Formula; Symmetry; System; Functional; Remark; Speed of sound (longitudinal, polycrystalline) [km s⁻¹]; S-wave velocity of the polycrystalline material [km s⁻¹]; Debye temperature ΘD from the average sound velocity [K]
GaAl4P5; I-4m2; on the lattice of GaAl4As5; HSE06; -; 7.224; 4.498; 520.0
Ti6Ga2S; Fm-3m; -; r2SCAN; -; 6.125; 3.180; 414.4
AlAgPtSc; F4̄3m; -; MACE-MPA-0 (machine-learned potential); -; 4.107; 1.622; 212.8
Co₂NiTi; P4/mmm; using the TiRhCo₂ cell parameters; r2SCAN; doubtful; 5.831; 3.317; 477.8
ScNbMnFe; F-43m; -; PET-OMat-S (machine-learned potential); -; 5.788; 2.941; 400.8
Fe2Ir2Co2GaSi; P-4m2; -; LDA; -; 5.284; 2.413; 355.5
In₄CdLi₃La₄Mg₄; P4̄3m; -; PET-OMat-S (machine-learned potential); -; 3.736; 2.044; 230.0
PbSr₃O₄; Pm3̄m; using the Sr₃CaO₄ cell parameters; MACE-MPA-0 (machine-learned potential); -; 5.186; 2.876; 372.6
CoMoTaTi; F4̄3m; -; EAM (force field); -; 4.726; 2.204; 295.5
PbCo₂Fe; Fm3̄m; -; SevenNet-0 (machine-learned potential); -; 4.140; 1.427; 200.3
Mg₂Pu; Fd3̄m; -; r2SCAN; doubtful; 2.908; 1.415; 159.7
Pd₂Cs₄Te₃Se; C2/m; Cm ordering, 0% unlike pairs; PBEsol; -; 2.333; 0.954; 98.08